DFT results

r2SCAN+rVV10 run on rhombohedral LaNiO₃ finished: mean density of states in a window of roughly ±0.4 eV centred on E_F = 0.269 states/eV per atom
DFT (PBEsol) run on La₃Bi₂Te (space group Immm, orthorhombic) finished: elastic-constant Debye temperature T_D = 198.1 K